Calculated properties

According to HSE, Sc3SbBi2 (P-3m1) has an average DOS within approximately ±0.2 eV of the Fermi level of 0.118 states/eV per atom, a modulus of rigidity (Hill average) of 37.42 GPa, a Young's modulus (Voigt–Reuss–Hill average) of 94.62 GPa, an elastic modulus C11 of 114.5 GPa, an elastic modulus C12 of 37.92 GPa and an elastic modulus C13 of 48.82 GPa. According to r²SCAN, CuPd5As (P4/mmm, tetragonal) has an average DOS within approximately ±0.2 eV of the Fermi level of 0.462 states/eV per atom. According to SCAN, In2GaTe3 (P-3m1) (-2% biaxial strain in the (0001) plane) has an average DOS within approximately ±0.2 eV of the Fermi level of 0.369 states/eV per atom. At the HSE level, LaScP2 (P4/mmm) shows an average DOS within approximately ±0.2 eV of the Fermi level of 0.051 states/eV per atom, a modulus of rigidity (Hill average) of 55.43 GPa, a Young's modulus (Voigt–Reuss–Hill average) of 136.2 GPa, an elastic modulus C11 of 153.8 GPa, an elastic modulus C12 of 67.53 GPa and an elastic modulus C13 of 29.64 GPa. At the DFT-LDA level, Pb5Si2C (Cmm2) shows an average DOS within approximately ±0.2 eV of the Fermi level of 0.476 states/eV per atom. At the r²SCAN level, BaSrCa2Li (P4/mmm, tetragonal) (lattice parameters set to BaSrCa2Cu values) shows an average DOS within approximately ±0.2 eV of the Fermi level of 1.237 states/eV per atom, an unscreened plasma energy averaged over polarisation directions of 2.282 eV, a Drude plasma frequency for light polarized in the basal plane of 2.222 eV, a Drude ħω_p (c-axis component) of 2.400 eV, a direction-averaged ρλ of 24.23 10⁻¹⁶ Ω m² and a ρλ perpendicular to the c-axis of 26.33 10⁻¹⁶ Ω m². According to DFT-LDA, rock-salt indium monophosphide has an average DOS within approximately ±0.2 eV of the Fermi level of 0.515 states/eV per atom and a Fermi-surface average of v_F of 7.821 10⁵ m/s. At the r²SCAN+rVV10 level, CoNiB2 (Amm2) shows an average DOS within approximately ±0.2 eV of the Fermi level of 0.480 states/eV per atom, a Fermi-surface average of v_F of 3.528 10⁵ m/s, an unscreened plasma energy averaged over polarisation directions of 5.024 eV and a direction-averaged ρλ of 7.982 10⁻¹⁶ Ω m². At the optB86b-vdW level, IrNi2MgB (P4/mmm) shows an average DOS within approximately ±0.2 eV of the Fermi level of 0.211 states/eV per atom. At the GGA-PBEsol level, Nb5Cr (Cmmm) (at 20 GPa) shows an average DOS within approximately ±0.2 eV of the Fermi level of 1.142 states/eV per atom. At the HSEsol level, Pd5GeP (P4/mmm, tetragonal) shows an average DOS within approximately ±0.2 eV of the Fermi level of 0.368 states/eV per atom. According to DFT-LDA, Zr2CoNi (P21/m, monoclinic) (external pressure of 4 GPa) has an average DOS within approximately ±0.2 eV of the Fermi level of 0.812 states/eV per atom. At the GGA-PBEsol level, CdZnOS (P4/nmm, tetragonal) shows an average DOS within approximately ±0.2 eV of the Fermi level of 0.218 states/eV per atom. According to SCAN, TiCr2 (Fd-3m, cubic) (-0.5% [111] uniaxial strain) has an average DOS within approximately ±0.2 eV of the Fermi level of 0.500 states/eV per atom. At the HSE03 level, IrPd7 (Fm-3m, cubic) (remark: doubtful) shows an average DOS within approximately ±0.2 eV of the Fermi level of 1.342 states/eV per atom. According to HSE, In3Al2N3P2 (R3m, rhombohedral) has an average DOS within approximately ±0.2 eV of the Fermi level of 0.052 states/eV per atom. At the HISS level, Nb2CrMn (Fm-3m, cubic) (-1% [001] uniaxial strain) shows an average DOS within approximately ±0.2 eV of the Fermi level of 0.484 states/eV per atom, a Fermi-surface average of v_F of 6.043 10⁵ m/s, a strain-induced change in total energy of 1.989 meV per atom and a uniaxial tensile stress (negative in compression) of -4.313 GPa. According to HISS, VAu (P4/nmm, tetragonal) (lattice parameters set to TiAu values) has an average DOS within approximately ±0.2 eV of the Fermi level of 0.388 states/eV per atom, a near-E_F spin polarization of -4.02 % and a largest single-site spin moment (m_max) of 2.546 μB. At the r²SCAN+rVV10 level, CoFe8 (I4/mmm) shows an average DOS within approximately ±0.2 eV of the Fermi level of 1.542 states/eV per atom. According to r²SCAN+SOC, TaZrMo2P4 (Pmm2, orthorhombic) (lattice parameters set to TaNbMo2P4 values) has an average DOS within approximately ±0.2 eV of the Fermi level of 0.321 states/eV per atom. At the optB88-vdW level, ScPt2Ag (P4/mmm, tetragonal) (remark: doubtful) shows an average DOS within approximately ±0.2 eV of the Fermi level of 0.318 states/eV per atom and a Fermi-surface average of v_F of 4.104 10⁵ m/s. According to LDA (VWN), Si7C (Pm, monoclinic) (lattice parameters set to Ge7C values) has an average DOS within approximately ±0.2 eV of the Fermi level of 0.066 states/eV per atom. According to GGA-PBEsol, BaZnGa (P4/nmm) (remark: doubtful: the average over energy may be far from the value at the Fermi level itself, and can even change the other way) has an average DOS within approximately ±0.2 eV of the Fermi level of 0.597 states/eV per atom. According to HISS, Ca2Au (I4/mmm, tetragonal) (lattice parameters set to Ca2Rh values) (remark: doubtful) has an average DOS within approximately ±0.2 eV of the Fermi level of 0.591 states/eV per atom.